1. wurtzite AlN (P63mc), Ir on Al's site, charge -2, spin 1, about C3v symmetry, nucleus: Ir with 4 N at 2.03 to 2.25 Å, part of the defect and with the most spin: HSE (remark: transition-metal guests' couplings missed their lab check; much of the isotropic part may be the PAW potential's error; the PAW potential made test molecules' isotropic parts too large; the orbital term is left out, and may be large; the isotropic part lacks core polarization; in a test radical the isotropic part was over 25% off the all-electron value) ¹⁹³Ir A-tensor principal component of least magnitude -40.7 MHz, iridium-193 hyperfine tensor eigenvalue with the second-largest absolute value -40.7 MHz, ¹⁹³Ir A-tensor principal component of greatest magnitude -54.4 MHz
2. zinc-blende AlAs (F-43m), C on As's site next to interstitial H, charge -2, C2v symmetry, atom: the defect's H, with 2 Al as neighbours: r²SCAN Al–H–Al bond angle 103 degrees